Calculated properties

Calculations on ReSbO2F8 in P21/c with r2SCAN+rVV10 yield a density of states effective mass for electrons of 24 m0, an electron effective density of states (Nc) at 300 K of 3e+21 per cm³, an E$_{CB2}$ − E$_{CB1}$ of 0.00 eV, an effective mass of holes of 12 m0, a DOS effective mass m*$_{DOS}$ (holes) of 13 m0 and an effective DOS N$_v$ (T = 300 K) of 1.2e+21 per cm³.
Calculations on tetragonal Ba$_2$Mg$_4$SnGe$_3$ in P$\bar{4}$m2 with r²SCAN yield a N(E$_F$) with SOC of 0.19 per eV per atom.
With r²SCAN, we obtain for Ce(BH4)3 in Fm-3c an average volume per atom of 12.0 Å^3/atom.
With HSE, we obtain for Ca2MnNb2O8 in C2/c a calculated bandgap energy of 3.84 eV.
Calculations on orthorhombic ScZn$_2$Ga$_3$ in Cmmm with r²SCAN yield a Zn NQCC (absolute value) of 2.25 MHz and a highest nuclear quadrupole resonance frequency of zinc of 0.652 MHz.
Calculations on monoclinic C$_{30}$H$_{18}$F$_{12}$N$_6$P$_2$RhS$_6$ in C2/m with r2SCAN+rVV10 yield an average net Bader charge per F atom of -0.83 e.
With r2SCAN with spin–orbit coupling, we obtain for cubic Mn$_5$Se$_8$ in F$\bar{4}$3m a spin part of the magnetisation of 0.76 T.
With r²SCAN, we obtain for hexagonal La$_2$CuZnSi$_2$ in P$\bar{6}$m2 a real part of the dielectric function at 633 nm of 3.6 and an absorptive part ε$_2$ of the complex permittivity for 633 nm light of 18.